DFT results

Crystal	Symmetry	Case	Method	Remark	Surface energy [J m-2]
V4Nb2O9	No. 9	(11-3) surface plane	r²SCAN	may be polar	1.57
Cd3Na2S6	No. 5	(001) surface plane	r2SCAN+rVV10	-	0.24
InGe2As	No. 122	(001) surface plane	r²SCAN	-	0.61
Sn2AlIr3Ta3Li	No. 44	(101) surface plane	r²SCAN	may be polar	2.08
Ta2OsSi	P42/n	(130) surface	GGA-PBEsol	-	2.72
CdGa2Sb2Te	Imm2	(011) surface	r²SCAN	-	0.54
Al2PbO4	No. 40	(100) surface plane	r²SCAN	-	1.06
HfTi4N	C2/c	(310) surface	r²SCAN	-	2.34
HfYLaBaO6	No. 4	(100) surface plane	r²SCAN	-	1.17
Mn5Ge3	No. 193	(0001) surface plane	r²SCAN	-	1.11
Sn7GaV14Nb10H2	No. 47	(011) surface plane	r²SCAN	-	1.90
GaCuNi6	No. 123	(112) surface plane	r²SCAN	-	1.88
NaSbF6	No. 225	(110) surface plane	r²SCAN	-	0.21
Rh5NiLi2B2	No. 127	(210) surface plane	r²SCAN	-	1.80
BeMoN2	R3m	(01-15) surface	r²SCAN	may be polar	2.76
CdSrCs2I6	No. 87	(121) surface plane	r2SCAN+rVV10	-	0.26
Mg3V7Si5O20	C2/m	(201) surface	r2SCAN+U	may be polar	1.82
Cr2B	No. 140	(103) surface plane, nonmagnetic calculation	r²SCAN	-	3.93
Au2CaSrAs2	No. 189	(11-23) surface plane	r2SCAN+rVV10	-	0.87
ScCsS2	No. 15	(100) surface plane	r²SCAN	-	0.19
Nb3Mn3ZnSi2	P-62m	(0001) surface	r²SCAN	-	2.34
AlRu2Mn2Zr7O2	No. 44	(110) surface plane	r²SCAN	-	2.04
Co3Si	No. 140	(101) surface plane	r²SCAN	-	1.92
Fe3Ge	No. 221	(111) surface plane	r2SCAN+rVV10	-	2.08
Pt3Zr5C	No. 193	(11-20) surface plane	r²SCAN	-	1.99
La15Ge9O	No. 186	(11-20) surface plane	r²SCAN	-	0.92
As2Te3	No. 161	(01-18) surface plane	r2SCAN+D4	perhaps lowered by a distortion	0.24
Pd4CaSi2	No. 136	(110) surface plane	r²SCAN	-	1.42
Al6CuPd3Fe2	No. 71	(100) surface plane	r²SCAN	-	1.54
CoNiNa2O4	No. 15	(010) surface plane	r²SCAN	-	0.79
W2V3B4C3	No. 187	(10-15) surface plane	r²SCAN	-	2.77
cubic Cs3Sb	Fm-3m	(210) surface	r2SCAN+rVV10	-	0.32